formula	symmetry	system	method	result	measured
CdZn3Te4	R3m, #160	+1.5% axial strain in the [11-20] direction	r2SCAN	lowest optical phonon at the zone centre (negative if imaginary) 28.54 cm⁻¹	-
RbCeS2	R-3m, #166	+2.4% axial strain in the [1-100] direction	PBEsol	lowest optical phonon at the zone centre (negative if imaginary) 69.73 cm⁻¹	-
Pt5Cu4	I4/mmm, #139	-	r2SCAN	lowest optical phonon at the zone centre (negative if imaginary) 79.05 cm⁻¹	-
LaIrCoO6	P312, #149	-	MACE-MPA-0 (machine-learned potential)	lowest optical phonon at the zone centre (negative if imaginary) 83.58 cm⁻¹	-
In5Ga2P5As2	R3m	-	r2SCAN	lowest optical phonon at the zone centre (negative if imaginary) 31.02 cm⁻¹	-
Pt2ZrS4Te2	P3m1, #156	-	rVV10	lowest optical phonon at the zone centre (negative if imaginary) 24.78 cm⁻¹	-
α-NaFeO2-type SrHfN2	R-3m	-	PBEsol	lowest optical phonon at the zone centre (negative if imaginary) 94.84 cm⁻¹; mean lattice thermal conductivity at 300 K 8.887 W/(m K); lattice thermal conductivity across the c axis at 300 K 9.776 W/(m K); lattice thermal conductivity along the c axis at 300 K 7.111 W/(m K); mean lattice thermal conductivity at 300 K with a single isotope of each element 8.949 W/(m K)	-
MgScHf	P3m1, #156	-	PET-MAD-S 1.6 (machine-learned potential)	lowest optical phonon at the zone centre (negative if imaginary) 90.56 cm⁻¹	-
strontium zinc oxide	Pnma, #62	pressurized to 8 GPa	PET-OMat-S (machine-learned potential)	lowest optical phonon at the zone centre (negative if imaginary) 38.29 cm⁻¹	-
CaAg4P2	Cmmm	at 5 GPa	PBEsol	lowest optical phonon at the zone centre (negative if imaginary) 82.92 cm⁻¹	-
ScZrN	P-6m2, #187	-	HSEsol	lowest optical phonon at the zone centre (negative if imaginary) 49.94 cm⁻¹	-
Sc2HfN2	R-3m, #166	-	HSE06+D3(BJ)	lowest optical phonon at the zone centre (negative if imaginary) 164.5 cm⁻¹	-
NbMoPt4	Pmmm, #47	-	r2SCAN	lowest optical phonon at the zone centre (negative if imaginary) 75.13 cm⁻¹	-
Ti3MoSi2	Fmm2, #42	+2% [010] uniaxial strain, lateral dimensions fixed	PBEsol	lowest optical phonon at the zone centre (negative if imaginary) 160.5 cm⁻¹	-
RhNiHg2	P4/mmm, #123	keeping the RhNiZn2 lattice	PBEsol	lowest optical phonon at the zone centre (negative if imaginary) 77.67 cm⁻¹	-
AcTlSe2	R-3m, #166	-	PET-OMat-S (machine-learned potential)	lowest optical phonon at the zone centre (negative if imaginary) 34.22 cm⁻¹	-
Li2HfWO6	R-3, #148	-	r2SCAN	lowest optical phonon at the zone centre (negative if imaginary) 112.7 cm⁻¹; mean electronic relative permittivity 4.874; long-wavelength refractive index (mean over directions) 2.208; birefringence (extraordinary less ordinary index) 0.053	-
Hg3BeSe2Te2	R3m, #160	-	PBEsol	lowest optical phonon at the zone centre (negative if imaginary) 15.91 cm⁻¹	-
Fe2Co3Ge	P-3m1, #164	-3% [0001] uniaxial strain, lateral dimensions fixed	MACE-MPA-0 (machine-learned potential)	lowest optical phonon at the zone centre (negative if imaginary) 145.5 cm⁻¹	-
scandium vanadate	P2/c, #13	-0.8% axial strain in the [010] direction	PBEsol	lowest optical phonon at the zone centre (negative if imaginary) 105.6 cm⁻¹; mean electronic relative permittivity 6.742; long-wavelength refractive index (mean over directions) 2.596	-
VWCr2	Fm-3m, #225	-	SOGGA	lowest optical phonon at the zone centre (negative if imaginary) 241.1 cm⁻¹	-
RbLiO6	C2/m, #12	-	PBEsol	lowest optical phonon at the zone centre (negative if imaginary) -199.5 cm⁻¹	-
InGa2AlP4	R3m, #160	-	PBEsol	lowest optical phonon at the zone centre (negative if imaginary) 53.14 cm⁻¹; mean lattice thermal conductivity at 300 K 30.01 W/(m K); lattice thermal conductivity across the c axis at 300 K 35.57 W/(m K); mean lattice thermal conductivity at 300 K with a single isotope of each element 30.71 W/(m K)	-
CdSiN2	I-42d, #122	-	r²SCAN+D3(BJ)-ATM	lowest optical phonon at the zone centre (negative if imaginary) 127.5 cm⁻¹; mean electronic relative permittivity 5.330; long-wavelength refractive index (mean over directions) 2.309; birefringence (extraordinary less ordinary index) -0.063	-
Co4Rh	I4/m, #87	(001)-plane biaxial strain: -1%	SevenNet-l3i5 (machine-learned potential)	lowest optical phonon at the zone centre (negative if imaginary) 147.4 cm⁻¹	-
Sc2ZrIn	Pmmm, #47	-	PBEsol	lowest optical phonon at the zone centre (negative if imaginary) 96.45 cm⁻¹	-
BZO	I4/mcm, #140	applied [110]–[001] shear of +3%	PBEsol	lowest optical phonon at the zone centre (negative if imaginary) 40.33 cm⁻¹; mean electronic relative permittivity 4.950; long-wavelength refractive index (mean over directions) 2.225	unstrained BaZrO3 (Pm-3m): electronic permittivity = 4
InGaTe3	P21/m, #11	-	rVV10	lowest optical phonon at the zone centre (negative if imaginary) 23.47 cm⁻¹	-
α-TiPt	-	+2% (001) biaxial strain, out-of-plane dimension fixed	r2SCAN	lowest optical phonon at the zone centre (negative if imaginary) 63.58 cm⁻¹	-
TaPt	P4/nmm, #129	(100)-plane biaxial strain: +3%	r2SCAN	lowest optical phonon at the zone centre (negative if imaginary) 103.8 cm⁻¹	-
Cu3AgCl4	I-42m, #121	+1.6% (001) biaxial strain, out-of-plane dimension fixed	MACE-MPA-0+D3(BJ) (machine-learned potential)	lowest optical phonon at the zone centre (negative if imaginary) 28.71 cm⁻¹	-
Mg2AuIn	P4/mmm	-	PBEsol	lowest optical phonon at the zone centre (negative if imaginary) 59.74 cm⁻¹	-